First-principles data

r²SCAN run on PtPbF₆ (R-3, no. 148) finished: hole mass (harmonic mean over directions) = 2.017 m_e, shear modulus (Hill average) = 8.03 GPa, Young's modulus (Hill average) = 21.21 GPa, elastic constant C11 = 28.56 GPa, elastic constant C12 = 11.00 GPa
r²SCAN run on AuBr (gold(I) bromide) (I4₁/amd, no. 141), with the lattice vectors of AuCl finished: hole mass (harmonic mean over directions) = 0.310 m_e
MN15-L run on NaLiSeO4 (F-43m) (remark: doubtful) finished: hole mass (harmonic mean over directions) = 2.303 m_e
r²SCAN run on Ca₂CdWO₆ (R3, no. 146) (remark: doubtful: two programs disagree under PBEsol) finished: hole mass (harmonic mean over directions) = 2.134 m_e
TASK run on BaMg₃O₄ (Pm-3m, no. 221) (remark: doubtful) finished: hole mass (harmonic mean over directions) = 0.616 m_e
BEEF-vdW run on Sr₂BN₂Cl (R-3m, no. 166) (remark: doubtful) finished: hole mass (harmonic mean over directions) = 4.142 m_e
r²SCAN+SOC run on Sr₂Sc₂Si₂PN₅ (P1, no. 1) (remark: doubtful) finished: hole mass (harmonic mean over directions) = 1.494 m_e
r²SCAN run on Pb₃SSe₂ (C2/c, no. 15) (remark: doubtful) finished: hole mass (harmonic mean over directions) = 0.141 m_e
r²SCAN run on RbPSSe₂ (Immm, no. 71) (remark: doubtful) finished: hole mass (harmonic mean over directions) = 0.846 m_e
PBEsol run on ordered Cs₂SiAs₁.₅P₀.₅ (Cm, no. 8) finished: hole mass (harmonic mean over directions) = 0.680 m_e, shear modulus (Hill average) = 8.01 GPa, Young's modulus (Hill average) = 20.92 GPa, highest zone-centre vibration of the computed cell = 445.5 cm⁻¹, energy of mixing from Cs2SiP2 and Cs2SiAs2 in the Ibam structure = 1.076 meV/atom, Poisson's ratio (Hill average) = 0.307
TASK run on Cd₂MgZn₃Te₆ (P1, no. 1) finished: hole mass (harmonic mean over directions) = 0.303 m_e
PBEsol run on ordered Cd₀.₇₅Hg₀.₂₅S₀.₇₅Se₀.₂₅ (R3m, no. 160) finished: hole mass (harmonic mean over directions) = 0.147 m_e, shear modulus (Hill average) = 16.55 GPa, Young's modulus (Hill average) = 45.39 GPa, elastic constant C11 = 86.17 GPa, elastic constant C12 = 47.54 GPa
HISS run on CdZn3STe3 (Amm2) finished: hole mass (harmonic mean over directions) = 0.267 m_e
optB88-vdW run on CaHfN₂ (P4/nmm, no. 129) finished: hole mass (harmonic mean over directions) = 0.626 m_e, shear modulus (Hill average) = 45.10 GPa, Young's modulus (Hill average) = 120.5 GPa, elastic constant C11 = 155.2 GPa, elastic constant C12 = 123.3 GPa
rMS-RPBEl run on Sr₂AgSb (R-3m, no. 166) (remark: doubtful: the gap is so narrow that the bands may be inverted) finished: hole mass (harmonic mean over directions) = 0.077 m_e
r²SCAN run on CaInAlTe4 (P4/nbm) finished: hole mass (harmonic mean over directions) = 0.531 m_e